Computed values

InGaZnO4 in a low-density amorphous state at 4.75 g/cm³, O atom (of a hydroxyl; neighbours Ga at 1.97 Å (which has 4 O), In at 2.14 Å (5 O), Zn at 2.47 Å (4 O); H at 0.981 Å; 0.98 Å from the defect) at interstitial H (charge +1; as a hydroxyl; nearest metals Ga at 2.4 Å, In at 2.7 Å, Zn at 2.9 Å, In at 2.9 Å and Zn at 3.2 Å); HSE06 ΔSCF on r2SCAN geometries (remark: a learned potential made the glass; without the cell's charged background, about 0.2 eV higher per unit of positive charge); O 1s core-level binding energy shift relative to the O average in the defect-free film 2.11 eV
GaN (space group P63mc) doped with 1.2×10²¹ cm⁻³ Ge (2.78% of the N sublattice), periodic array of neutral dopants, at the undoped r2SCAN lattice, no spin-orbit coupling; r2SCAN meta-GGA (remark: not checked against measurements); total magnetization per dopant atom 0.99 μB; local magnetization on Ge 0.26 μB; magnetic moment on the atoms neighboring Ge 0.15 μB
gaseous B2Cl4, name: diboron tetrachloride; r2SCAN-D4//ωB97X-D3(BJ) (remark: this method's mean absolute error is over its lab check's limit); vertical IE 10.10 eV; EA_ad 1.98 eV
gaseous AlH3(NMe3)⁺, doublet, cation of: trihydrido(trimethylamine)aluminium; ωB97X-D3(BJ); highest Hirshfeld spin population of any monatomic H ligand on the central Al atom 0.32; Hirshfeld spin population on the trimethylamine ligand 0.03
Σ67 (337)[1-10] symmetric tilt grain boundary in diamond-cubic C; DFT (PBEsol) (remark: from thin grains and few k-points, so it can be tenths of an eV off; a lower structure may exist); highest occupied level minus bulk valence band maximum -0.28 eV; lowest unoccupied level with respect to the bulk conduction band bottom -0.34 eV
amorphous Si3N4 with 4.3 NH2 and 4.3 NH per nm², full inhibitor layer of hexafluoroacetylacetone (enol) (bound by Hhfac + NH2* → C5HO2F6* + NH3), 1.16 nm² cell, 1.7 molecules per nm²; optB88-vdW//r2SCAN+rVV10 (remark: r2SCAN+rVV10 missed its lab check on layers' densities and losses; one patch of a glass that a learned potential made; the slab has a lower form); average ΔE of reaction per molecule -0.84 eV; reaction energy of re-inserting the least stable molecule into the layer -0.87 eV
SiGe (F-43m) with P replacing 1.56% of the Ge atoms (3.7×10²⁰ cm⁻³), ordered alloy, periodic array of neutral dopants, at the undoped r2SCAN lattice, no spin-orbit coupling; TASK on r2SCAN geometries (remark: the same calculation in HSE06 missed its lab check); optical effective mass of the undoped host in the rigid-band approximation at the same electron concentration 0.323 m_e; unscreened Drude plasma frequency of the pure host with equivalent rigid-band electron doping 1.25 eV
gas-phase dissociative ionization e⁻ + Si(tBu)Cl2 → SiCl2 + tBu⁺ + 2 e⁻; r2SCAN-D4//ωB97X-D3(BJ) (remark: not checked against measurements); thermochemical onset at 0 K 8.48 eV
Be + Hf system (two neutral atoms in free space), lowest electronic state found, head-on collision, by centre-of-mass energy; scalar-relativistic Hartree-Fock (remark: not checked against measurements); distance of closest approach at 300 eV 0.576 Å; distance of closest approach at 1000 eV 0.3832 Å; distance of closest approach at 3000 eV 0.245 Å
oxygen-deficient Al-doped rutile TiO2 (2 Ti-site Al and 1 O vacancy in 8 f.u.), lowest arrangement found, (100) film at -1% biaxial strain, space group P1, the ideal rutile cell's axes; DFT (PBEsol) (remark: not checked against measurements; undoped rutile TiO2 comes out much too soft; includes local shifts around the defects); mean polar displacement Δ_Ti along a 0.042 Å; site-averaged Ti polar displacement δb 0.039 Å; average polar displacement of Ti along c 0.040 Å; P_ionic from formal oxidation states 12.9 μC/cm2
ZnF2(110), reaction Zn* + 2 F* → Zn vacancy + ZnF2(g) at a top Zn atom (originally bonded to 5 F), 1.65 nm² cell; ωB97M-V//r2SCAN+rVV10 (remark: not checked against measurements); energy required for desorption of the etch product 3.85 eV
gaseous Ir(dmae)2⁻, singlet, anion of: bis(2-dimethylaminoethoxo)iridium; ωB97X-D3(BJ) (remark: more diffuse functions might bind the anion more; the ion is at best metastable); central atom–ligand distance d(Ir–O) 2.095 Å; central atom–ligand distance d(Ir–N) 2.092 Å; θ(N–Ir–N) 179 deg; θ_min(N–Ir–O) 84 deg; widest angle at iridium between Ir–N and Ir–O bonds 96 deg; θ(O–Ir–O) 179 deg
t-HfO2 (110) slab in vacuum (P42/nmc, 6 cation layers), indexed on a 3.6 × 3.6 × 5.2 Å cell, with 2 × (O replaced by 2 F) on each face per 26 Å² cell; r2SCAN+rVV10 (remark: not checked against measurements; it may have no barrier to the lower form; only metastable); effective coordination number in cation layer 1 from the surface, averaged over both faces 6.9; effective coordination number in cation layer 2 from the surface, averaged over both faces 6.6; effective coordination number in cation layer 3 from the surface, averaged over both faces 6.8
amorphous InGaO_x (In/Ga = 1/1), O atom (bonded to 1 In and 2 Ga at 1.82 to 2.11 Å), defect-free, quenched sample 1; HSE06 on r2SCAN geometries (remark: such values missed their lab check; a learned potential made the glass); NQCC C_Q for ¹⁷O 6.51 MHz
amorphous Al2O3 capped with amorphous HfO2, O atom (bonded to 3 Hf at 2.04 to 2.21 Å; 5.0 Å from the defect's centre; 4.3 Å into the amorphous HfO2 from the interface) at an O vacancy (charge +1; spin moment 1 μB; 1.7 Å into the amorphous HfO2 from the interface) in a stack; HSE06 hybrid DFT (remark: one small model of the interface; includes a wider rearrangement of the stack; the carrier is trapped on other atoms nearby); ground-state intrinsic atomic orbital charge q_IAO of O -0.78 e
polar Pca2₁ Hf0.5Zr0.5O2 containing Ca on 3.12% of cation sites together with compensating O-site vacancies on 1.56% of O sites, (111) film at +1% biaxial strain, one quasi-random Zr16Hf15CaO63 cell, single domain, axis 1 the long one and 3 along the polarization as counted from fluorite; DFT-LDA (remark: not checked against measurements); second-order elastic constant C11 370 GPa; second-order elastic constant C22 387 GPa; second-order elastic constant C33 382 GPa; second-order elastic constant C23 131 GPa; second-order elastic constant C13 123 GPa; second-order elastic constant C12 152 GPa
perovskite SrTiO3, (001) film at 0% biaxial strain, space group Cc, pseudocubic axes a ≤ b; r2SCAN+rVV10 (remark: not checked against measurements; its symmetry isn't settled); length of lattice vector a 3.897 Å; b-axis lattice constant 3.897 Å; c-axis length 3.899 Å; Vf.u. 59.22 Å³; mean bridging-anion bond angle between neighbouring octahedra 173.0 deg
cyclo[CH(O)CH2CH2CHCHCH] adsorbed on Rh(111); rev-vdW-DF2; net Bader charge of the adsorbate -0.50 e; Δφ on adsorption at 1.01 nm² per adsorbate -1.03 eV; upper end of the adsorbate's harmonic vibrational spectrum 3021 cm⁻¹
amorphous InGaZn4O7 capped with amorphous Al2O3, model's only O atom bonded to five Zn in the amorphous InGaZn4O7 in a stack; PBEsol on HSE06 geometries (remark: atoms' shifts narrowly missed their lab check; one small model of the interface); initial-state contribution to the O 1s binding-energy shift, measured from the mean line inside amorphous InGaZn4O7 0.13 eV
In-Ga-Zn oxide (amorphous, 2:1:1 metal atomic ratio), 99 O atoms, defect-free, quenched sample 7; r2SCAN meta-GGA (remark: not checked against measurements; a learned potential made the glass); mean initial-state O 1s BE shift from the all-site mean for the 4 sites with 1 In, 1 Ga and 2 Zn nearest neighbours -0.03 eV
surface-hydroxylated α-Al2O3(0001) with bridge-bonded OH at an areal density of 15.3 nm⁻², band of the O-H stretch of OH bonded to two Al (the higher in wavenumber of 2 such; 3 modes per cell) at the reacting site after the step O-H* + O-HfCl3* → (O)2HfCl2* + HCl (earlier: HfCl4 binds at O-H and loses Cl as HCl), 1.4 nm² cell; r2SCAN+rVV10 (remark: not checked against measurements; the product may have lower forms); IIR per cell (E ⊥ surface) 44 km/mol
first intermediate in the aqueous cleavage of the Si-Ge bond of Si(GeH3)(OH)2-GeH3 (a cluster model of SiGe) by HF with H3O⁺, 3 further explicit waters, etchant at 1 mol/L, its parts already together, associative path; at this point: adduct; B3LYP-D4/C-PCM; Si-Ge bond distance (bond to the leaving group) 2.523 Å; silicon–fluorine distance in the new bond 1.758 Å; ∠(new ligand–central atom–leaving group) 180 deg
interstitial C solute at the (011) twin grain boundary in C54-type TiSi2, 0.88 solute atoms per nm², with a the shortest axis and c the longest; r2SCAN + Landauer transport (remark: this method missed its lab check on pure metals' clean boundaries); solute-induced increase in specific grain boundary resistance 0.334 fΩ m²; specific resistance 1.16 fΩ m²; mean probability of electron backscattering at the interface 41.5 %; G/A (Landauer) 0.3581 ×10¹⁵ S/m²
single Rh atom adsorbed on Ir(111); r2SCAN+rVV10; distance to the closest Ir atom at the energetically most favorable site 2.48 Å; adatom height at the lowest-energy site, relative to the outermost atom of the clean surface 1.90 Å; Bader charge q in the most favorable site 0.10 e; magnitude of the Hirshfeld atomic spin population N↑ − N↓ of the adatom at the minimum-energy site 0.59 μB; energy in the hcp hollow less that in the fcc hollow -0.016 eV
bond scission in a free RuH(CO)4 molecule to form RuH(CO)3 and CO; B2GP-PLYP-D3(BJ)//ωB97X-D3(BJ) (remark: not checked against measurements); bond dissociation energy (BDE) at 0 K 1.62 eV
OSG network (SiCOH) of composition Si32C16O48H32 whose bridging units are 25% CH2, reaction Si-O + HBr → Si-Br + H-O of one molecule with one Si-O bond, at one 1.6 Å bond picked as typical, with the attacked Si bonded to 4 O, and the leaving O to 2 Si at an angle of 158° to the bond, in the product; r2SCAN+rVV10 (remark: the glass is a bond-switching model; the attacked bond doesn't fully break); Si(attacked)–O(leaving) distance 1.80 Å; separation between the Si under attack and the incoming molecule's Br 2.50 Å; distance between the attacking molecule's bromine and the transferring hydrogen 3.86 Å; O(leaving)–H(transferred) distance 0.98 Å
otherwise H-covered GaN(0001), reaction NH3(g) + C2H5* → NH2* + C2H6(g) (exchange with a surface group; the molecule's H atom bonds to the surface group's C atom, and the rest of the molecule stays on the surface) at a surface Ga atom, H on three top atoms in four, a neighbouring Ga bears H, 1.05 nm² cell; HSE06-D3(BJ)//r2SCAN+rVV10 (remark: not checked against measurements); activation energy from the adsorbed state 1.92 eV; relative energy of the transition state (zero = separated reactants) -0.01 eV; energy barrier of the reverse surface reaction, from adsorbed products 1.09 eV
elementary step CO2* → CO* + O* on the N-terminated (10-11) surface of ε-phase TaN; RPBE//rev-vdW-DF2; forward barrier Ea,fwd, referenced to the adsorbed reactant 0.12 eV; transition-state energy relative to the gas-phase reactant -1.44 eV
diamond cubic Si, In at a substitutional site adjacent to a lattice vacancy, net spin 0 μB at charge +1 and 1 μB at charge 0; DD-r2SCAN (remark: it has rearranged away from the named sites; such values missed their lab check); vertical transition energy for radiative electron capture, initial charge state +1 0.77 eV; vertical optical transition energy for electron ionization at q = 0 0.84 eV; vertical emission energy for recombination of a valence band hole with the defect in charge state 0 0.31 eV; E_opt (vertical), hole photoionization to the valence band from charge +1 0.38 eV
cubic CaF2, Sb on the Ca site, with the pure elements as reservoirs; r2SCAN with HSE06 band edges (remark: not checked against measurements); midgap formation energy 6.67 eV; lowest-formation-energy charge state at midgap 1 e
bare Mo(110) versus amorphous Si3N4 with surface densities of 4.3 nm⁻² NH2 and 4.3 nm⁻² NH, initial uptake of MoCl5 after the inhibitor pivalic acid (100 Pa; a full layer wherever it stays), precursor at 10 Pa; transition-state theory on rev-vdW-DF2//r2SCAN+rVV10 (no better than guessing on published processes) (remark: this method missed its lab check on sticking probabilities; first steps on ideal surfaces, not a film's selectivity; one patch of a glass that a learned potential made; the limits are for a further step that takes 1 s or no time; the slab has a lower form; this approach missed its lab check on selectivity; uptake on Si3N4 may be too low); lower estimate of log10 of the relative uptake rate, Mo(110) vs. Si3N4, at T = 250 °C 52.3; upper limit of the common logarithm of the uptake rate on Mo(110) divided by that on Si3N4, 250 °C 56.2
SiO2(101) (α-cristobalite, single SiOH: 4.9 nm⁻²), Hf atom (in C8H14HfNO; bonded to O, N and 5 C, and to O of the surface) of the adsorbed product of the step O-Hf(C5H5)(NMe2)2* + MeOH → O-Hf(C5H5)(NMe2)(OMe)* + HNMe2 (earlier: HfCp(NMe2)3 binds at O-H and loses NMe2 as HNMe2), coverage 0.61 per nm²; PBEsol ΔSCF on r2SCAN+rVV10 geometries (remark: its lab check passed, but had no case like this; its calibration, in a metal, may not carry over; the product may have lower forms; less sure for a transition metal in a compound); BE(Hf 4f7/2) relative to E_vac of the surface prior to adsorption (single-line experimental calibration) 21.23 eV